crystal, space group, case, theory, remark, result
amorphous indium hafnium oxide (In:Hf = 5:1 in atomic ratio) with interstitial hydrogen, -, "155-atom cell, configuration 1, Fermi energy at the conduction band edge, ½H2 reference", HSE06 (relaxed in HSE06), "a learned potential made the glass; the activation energy is too high, to judge by measurements on In-Ga-Zn oxides", lowest formation energy plus long-range migration barrier (charge +1) 0.34 eV
amorphous In-Ga oxide (In:Ga = 1:2), -, "O atom (bonded to 2 In and 2 Ga; 3.65 Å from the defect) at interstitial H (charge +1; as a hydroxyl; nearest metals Ga at 2.3 Å, In at 2.7 Å, Ga at 3.1 Å, In at 3.3 Å and Ga at 3.3 Å)", LAK on r2SCAN geometries, such values missed their lab check; a learned potential made the glass, quadrupole coupling C_Q of ¹⁷O -1.42 MHz
"a-Si2N2O (1.7 NH2 nm⁻², 3.4 OH nm⁻², 3.4 NH nm⁻²)", -, "etch step (*NH)2(*O)SiF + HF(g) + HF(g) → (*NH)(*O)SiF2 + *NH2 + HF(g) (HF breaking the Si-N back bond, with a second HF as the proton's relay), cleaving the 1.71 Å bond of the Si initially bound to F, O, N and N at 1.59, 1.64, 1.69 and 1.71 Å, respectively, 1.18 nm² slab cell", RPBE//r2SCAN+rVV10, "r2SCAN+rVV10 missed its lab check on barriers; a higher saddle may lie on the way; a proton is already shared or passed in the adsorbed state; its edge-sharing tetrahedra may be unusually reactive; one patch of a glass that a learned potential made; one site of one small amorphous model; the saddle covers only a later part of the step; the saddle covers only part of the step; the surface is metastable, as it has a lower form", activation barrier (from the adsorbed state) 0.93 eV
clean Ru(0001) surface, -, "one impact of a neutral 25 eV O atom, perpendicular incidence, nominal impact point 0.1 Å from the topmost Ru, incidence axis 0.10 Å from Ru in the top layer and 1.48 Å from Ru 2.0 Å below that layer, Ts = 0 K, depth zero at the host's topmost atom and increasing into the bulk", r2SCAN molecular dynamics, "the pseudopotentials make the closest collision's repulsion too high; one trajectory, not a mean", depth of the projectile (at 0.5 fs) -3.06 Å; depth of the projectile (at 4.1 fs) -2.43 Å; depth of the projectile (at 7.6 fs) -1.80 Å; depth of the projectile (at 11.9 fs) -1.11 Å; depth of the projectile (at 12.5 fs) -1.08 Å; depth of the projectile (at 17.8 fs) -1.64 Å
Mo, Im-3m, "W_Mo + N_i defect complex, cell with 108 lattice sites, defect–defect distance 3.55 Å, 2 bridging host atoms, N 6-fold coordinated to Mo", r2SCAN, not checked against measurements, binding energy (positive if they attract) -0.012 eV
"freestanding (010)-oriented ZrO2 thin film 6 cation layers thick, cut from the ferroelectric orthorhombic Pca2_1 phase", -, "c-axis polarization, clean 2×1 cell, 1 substitutional La on Zr and 1 interstitial H per 54 Å² cell, dopants in the surface layer of cations", one-shot HSE06 on r2SCAN+rVV10 orbitals and geometries, not checked against measurements; the k-mesh can miss a band edge, ionisation energy (face near the dopants) 7.08 eV; ionisation energy (far face) 8.77 eV; electron affinity (face near the dopants) 1.88 eV; electron affinity (far face) 3.56 eV; computed band gap (counting any surface states) 5.21 eV
decomposition of CH4* to CH3* + H* on Co/Si-terminated CoSi(100) preloaded with 6.8 CH3/nm², -, 1.17 nm² of surface per periodic cell, harmonic transition-state theory on rev-vdW-DF2, this method missed its lab check on clean surfaces' barriers, "log10 of the forward rate constant in s⁻¹ (200 °C) 0.2; log10 of the forward rate constant in s⁻¹ (300 °C) 1.9; log10 of the forward rate constant in s⁻¹ (400 °C) 3.2; log10 of the reaction probability per collision from the gas (300 °C, if the layer doesn't block it) -9.9"
bare (001) surface of monoclinic HfO2, -, "N atom (bonded to 2 C and Si, and to Hf of the surface) of intact adsorbed SiMe3(NMe2), adsorbed at an areal density of 0.95/nm²", r2SCAN ΔSCF on r2SCAN+rVV10 geometries, "not checked against measurements; the surface is metastable, as it has a lower form; a bond of the surface opens", core-level N 1s binding-energy shift (relative to N bonded to 2 C and Si in gaseous SiMe3(NMe2)) 1.28 eV; initial-state part of the N 1s shift (relative to N bonded to 2 C and Si in gaseous SiMe3(NMe2)) 2.68 eV; final-state (screening) part of the N 1s shift (relative to N bonded to 2 C and Si in gaseous SiMe3(NMe2)) -1.40 eV
antiparallel bilayer in AbC BaC stacking made of CdI2-type ZnBr2 lying on ZrSe2, -, "bottom-up stacking notation, uppercase anions, strained into a commensurate 1×1 cell", HSE06 on r2SCAN+rVV10 geometries, not checked against measurements, computed band gap 1.09 eV
beta-ZrF4 (-111), -, "reaction ZrH3* + F* + SiH4(g) → ZrH4* + SiH3F(g) at a top Zr atom (originally bonded to 6 F), simulation cell with a 1.80 nm² cross-section parallel to the surface", r2SCAN+rVV10, not checked against measurements, reaction energy of the ligand's uptake 0.35 eV
"AlN, layered hexagonal, buckling suppressed by constraint, cation-site dopants In (16.7%) and Gd (16.7%)", -, "no applied stress, one SQS realization with cell contents Al32In8Gd8N48", r2SCAN, not checked against measurements, lattice constant a 3.480 Å; lattice constant c 4.575 Å
GaN, -, "Pt_i, charge +3, spin 1/2, about C1 symmetry, nucleus: Ga with 4 N at 1.82 to 2.22 Å, 1 Pt at 2.40 Å and 2 Ga at 2.63 to 2.73 Å, 2.4 Å from the atom with the most spin", PBEsol on HSE06 geometries, this charge is never the stable one; the isotropic part lacks core polarization, isotropic ⁶⁹Ga hyperfine coupling a -41.2 MHz; axial ⁶⁹Ga hyperfine coupling b (A∥ = a + 2b) 3.11 MHz
amorphous Ga-Zn mixed oxide with a molar Ga-to-Zn ratio of 1:1, -, "O atom (bonded to 2 Ga and 1 Zn; to 2 Ga and 2 Zn without the defect; 3.06 Å from the defect) at an O vacancy holding one H (charge +1; as H on metal; the missing O was bonded to 2 Ga and 1 Zn; nearest metals Ga at 1.6 Å, Ga at 2.0 Å, Zn at 2.5 Å, Zn at 3.1 Å and Zn at 3.3 Å)", LAK on r2SCAN geometries, such values missed their lab check; a learned potential made the glass, quadrupole coupling C_Q of ¹⁷O 4.90 MHz
step (CH3)2NNH2* → N(CH3)2* + NH2* on the (111) surface of iridium precovered with 1.9 (EtCp) per nm², -, 1.61 nm² of surface per periodic cell, rev-vdW-DF2, this method missed its lab check on clean surfaces' barriers; the clean surface's cell may differ in width, "energy of the transition state less that on the clean surface, both relative to the gas 0.59 eV"
4H-CSi, -, "Ba_C, 4H polytype, hexagonal carbon site, q = +2, 2 unpaired spins", PBEsol, "from a small supercell, whose images affect the defect strongly; sensitive to a small gap between the defect's levels", stretching force constant between Ba and Si (the 4 nearest Si) 7.3 eV/Å²
reaction in which HF cleaves the B–O bond of the borosilicate glass model fragment B(OH)2-OSi(OH)3 in an aqueous medium, -, "no additional explicit H2O molecules, 1 mol/L etchant, associative route", r2SCAN-D4/SMD//B3LYP-D4, this method missed its lab check; the change with temperature is unreliable, "log10 of the Eyring rate per bond in s⁻¹ (80 °C, 1 mol/L of etchant) -1.6"